At the r²SCAN ΔSCF level, an O atom (neighbours In at 2.16 Å (which has 6 O), In at 2.18 Å (6 O), In at 2.19 Å (6 O); 3.76 Å from the defect) at an O vacancy (charge 0; the missing O was bonded to 2 Ga and 1 Zn; nearest metals Zn at 1.4 Å, Ga at 1.6 Å, Ga at 2.6 Å, Ga at 3.2 Å and Zn at 3.5 Å) in a-InGaZnO$_4$ obtained at a quenching rate of 3 K ps⁻¹ (remark: not checked against measurements; a learned potential made the glass) shows an O 1s core-level binding energy shift relative to the O average in the defect-free film of -0.78 eV.
According to HSE06 ΔSCF on r²SCAN geometries, a random atom in amorphous In-Zn oxide (In:Zn = 1:2) (defect-free) (remark: not checked against measurements; a learned potential made the glass) has a highest O 1s core-level shift among 16 sites, relative to the mean O 1s binding energy of the defect-free film of 0.49 eV, a 1-sigma scatter of the oxygen 1s core-electron binding energy shift (ΔCEBE) across 16 sites of 0.28 eV, an O 1s core-level binding energy shift relative to the O average in the defect-free film, averaged over the 3 sites bonded to 2 In and 2 Zn of -0.01 eV, an O 1s core-level binding energy shift relative to the O average in the defect-free film, averaged over the 3 sites bonded to 3 In and 1 Zn of 0.10 eV, an O 1s core-level binding energy shift relative to the O average in the defect-free film, averaged over the 4 sites bonded to 1 In and 3 Zn of 0.04 eV and a mean Zn 2p binding energy of 4 sites minus that of all Zn atoms in the defect-free film of 0.24 eV.
At the HSE06 ΔSCF level, an O atom (bonded to 2 Zn at 1.95 to 2.10 Å, 1 In at 2.12 Å and 1 Hf at 2.29 Å; 0.9 Å into the amorphous InGaZn4O7 from the interface) in a stack of amorphous HfO$_2$ film on amorphous InGaZn$_4$O$_7$ (remark: atoms' shifts narrowly missed their lab check; one small model of the interface) shows an O 1s core-level shift with respect to the mean binding energy in the a-InGaZn$_4$O$_7$ interior of 0.09 eV.
According to PBEsol ΔSCF on HSE06 geometries, an O atom (bonded to 1 Si at 1.60 Å and 1 In at 2.07 Å with an angle of 131°; 5.4 Å from the defect's centre; 0.1 Å into the amorphous InGaZnO4 from the interface) at an O vacancy with added N (charge -1; 0.9 Å into the amorphous InGaZnO4 from the interface) in a stack of amorphous SiO2 on amorphous InGaZnO4 (remark: atoms' shifts narrowly missed their lab check; one small model of the interface) has an O 1s core-level shift relative to the same atom in the defect-free structure of -0.23 eV, an initial-state term of ΔE$_B$(O 1s) relative to the same atom in the defect-free model of -0.27 eV and a core-hole screening contribution to the O 1s shift with respect to the same atom in the absence of the defect of 0.04 eV.